Q: What does rSCAN give for WZ aluminum arsenide(11-20) surface (14.0 Å slab) (remark: doubtful: it includes the strain energy of another functional's geometry)?
A: The E_surf is 0.77 J/m2.

Q: What does PBEsol give for the (100) face of Mg5In2Ga intermetallic (I4/mmm) (8.9 Å slab)?
A: The E_surf is 0.68 J/m2.

Q: What does PBEsol give for the (11-20) surface of RbMgIrCl6 (P312) (9.4 Å film)?
A: The E_surf is 0.42 J/m2.

Q: What does PBEsol give for the (001) face of La8PdSn2 intermetallic (C2/m) (12.9 Å slab)?
A: The E_surf is 0.90 J/m2.

Task: estimate the r²SCAN result for the (110) face of Ti2ZnAl intermetallic (P4/mmm) (9.9 Å slab).
Answer: E_surf 1.85 J/m2

Q: What does PBEsol give for the (001) surface of Rb2CuCl2Br2 (Cmce) (10.7 Å film)?
A: The E_surf is 0.13 J/m2.

Q: What does PBEsol give for the (110) surface of WCo3Al2 (P4/mmm) (7.7 Å film)?
A: The E_surf is 2.81 J/m2.

Task: estimate the r2SCAN+rVV10 result for the (11-20) face of IrCo2NiGa4 intermetallic (R-3m) (10.3 Å slab) (remark: doubtful: it includes the strain energy of another functional's geometry).
Answer: E_surf 1.71 J/m2